{"compound": "Al₃Pt₂La₅", "space_group": "No. 63", "method": "r2SCAN", "ρ [g/cm3]": 7.11, "ΔE vs. competing phases [meV per atom]": 47, "atomization energy per atom [eV per atom]": 4.93, "DOS at the Fermi level [per eV per atom]": 0.80}
{"compound": "SnC₂O₆", "space_group": "No. 205", "method": "r2SCAN", "ρ [g/cm3]": 3.70, "atomization energy per atom [eV per atom]": 5.44}
{"compound": "Pd₂₀Y₃P₆", "space_group": "No. 225", "method": "r2SCAN", "ρ [g/cm3]": 9.47, "ΔE vs. competing phases [meV per atom]": -7, "atomization energy per atom [eV per atom]": 4.72, "DOS at the Fermi level [per eV per atom]": 0.43}
{"compound": "Ga₁₀Hf₁₁", "space_group": "No. 139", "method": "r2SCAN", "ρ [g/cm3]": 11.36, "ΔE vs. competing phases [meV per atom]": 22, "atomization energy per atom [eV per atom]": 5.25, "DOS at the Fermi level [per eV per atom]": 0.46}
{"compound": "GaNi₆As", "space_group": "No. 225", "method": "r2SCAN", "ρ [g/cm3]": 9.31, "ΔE vs. competing phases [meV per atom]": 42, "atomization energy per atom [eV per atom]": 4.41, "DOS at the Fermi level [per eV per atom]": 0.71}
{"compound": "Rh₆ScGeP₃", "space_group": "No. 174", "method": "r2SCAN", "ρ [g/cm3]": 8.69, "ΔE vs. competing phases [meV per atom]": 29, "atomization energy per atom [eV per atom]": 5.52, "DOS at the Fermi level [per eV per atom]": 0.44}
{"compound": "GaMg₂", "space_group": "No. 190", "method": "r2SCAN", "ρ [g/cm3]": 3.35, "ΔE vs. competing phases [meV per atom]": -6, "atomization energy per atom [eV per atom]": 2.24, "DOS at the Fermi level [per eV per atom]": 0.28, "experimental value": "density 3.25 g/cm³ (single crystal, X-ray density)"}
{"compound": "Rb₂GeS₃", "space_group": "No. 12", "method": "r2SCAN+rVV10", "ρ [g/cm3]": 3.14, "ΔE vs. competing phases [meV per atom]": -28, "atomization energy per atom [eV per atom]": 3.62}
{"compound": "Cr3Se8", "space_group": "R-3", "method": "r2SCAN", "ρ [g/cm3]": 5.68, "ΔE vs. competing phases [meV per atom]": 31, "atomization energy per atom [eV per atom]": 3.33, "DOS at the Fermi level [per eV per atom]": 0.03}
{"compound": "UIrAl", "space_group": "P-62m", "method": "r2SCAN", "ρ [g/cm3]": 13.34, "ΔE vs. competing phases [meV per atom]": -77, "atomization energy per atom [eV per atom]": 6.20, "DOS at the Fermi level [per eV per atom]": 0.60}
{"compound": "Zr₄HfO", "space_group": "No. 15", "method": "r2SCAN", "ρ [g/cm3]": 7.85, "ΔE vs. competing phases [meV per atom]": 24, "atomization energy per atom [eV per atom]": 6.33, "DOS at the Fermi level [per eV per atom]": 0.49}
{"compound": "Ru₇Sc₄Ge₆", "space_group": "No. 229", "method": "r2SCAN", "ρ [g/cm3]": 8.24, "ΔE vs. competing phases [meV per atom]": 12, "atomization energy per atom [eV per atom]": 5.56, "DOS at the Fermi level [per eV per atom]": 0.67}
{"compound": "Nb2O2(S2O5)(SO3)2", "space_group": "Pc", "method": "r2SCAN", "ρ [g/cm3]": 3.22, "ΔE vs. competing phases [meV per atom]": 78, "atomization energy per atom [eV per atom]": 4.95}
{"compound": "CsBeCl3", "space_group": "R3m", "method": "r2SCAN+rVV10", "ρ [g/cm3]": 2.92, "ΔE vs. competing phases [meV per atom]": 40, "atomization energy per atom [eV per atom]": 3.71}
{"compound": "Cu₂BaO₃", "space_group": "No. 65", "method": "r2SCAN+U", "ρ [g/cm3]": 5.78, "ΔE vs. competing phases [meV per atom]": 13}
{"compound": "rhombohedral Al₄C₃", "method": "r2SCAN", "ρ [g/cm3]": 2.98, "ΔE vs. competing phases [meV per atom]": -208, "experimental value": "density 2.95 g/cm³ (D71)"}
{"compound": "Sc₂SiSe", "space_group": "No. 63", "method": "r2SCAN", "ρ [g/cm3]": 4.26, "ΔE vs. competing phases [meV per atom]": 5, "DOS at the Fermi level [per eV per atom]": 0.44}
{"compound": "VBiCa₂O₆", "space_group": "No. 36", "method": "r2SCAN", "ρ [g/cm3]": 4.93, "ΔE vs. competing phases [meV per atom]": -40, "atomization energy per atom [eV per atom]": 5.52}
{"compound": "Pt₂PdCa₂", "space_group": "No. 71", "method": "r2SCAN", "ρ [g/cm3]": 9.19, "ΔE vs. competing phases [meV per atom]": 3, "atomization energy per atom [eV per atom]": 4.84, "DOS at the Fermi level [per eV per atom]": 0.36}
{"compound": "Zn₂SrLi₂Si₂", "space_group": "No. 12", "method": "r2SCAN", "ρ [g/cm3]": 3.70, "atomization energy per atom [eV per atom]": 2.76, "DOS at the Fermi level [per eV per atom]": 0.122}
{"compound": "AlU", "space_group": "No. 63", "method": "r2SCAN", "ρ [g/cm3]": 11.42, "ΔE vs. competing phases [meV per atom]": 113, "atomization energy per atom [eV per atom]": 4.62, "DOS at the Fermi level [per eV per atom]": 1.31}
{"compound": "Cu₃La₃Sb₄", "space_group": "No. 220", "method": "r2SCAN", "ρ [g/cm3]": 7.52, "ΔE vs. competing phases [meV per atom]": -5, "atomization energy per atom [eV per atom]": 4.32}
{"compound": "Cu₂CaO₂", "space_group": "No. 141", "method": "r2SCAN+U+rVV10", "ρ [g/cm3]": 5.19, "ΔE vs. competing phases [meV per atom]": 31}
{"compound": "β-TiBa₂O₄", "method": "r2SCAN+rVV10", "ρ [g/cm3]": 5.25, "ΔE vs. competing phases [meV per atom]": 9, "atomization energy per atom [eV per atom]": 6.31, "experimental value": "density 5.3 g/cm³ (pycnometric)"}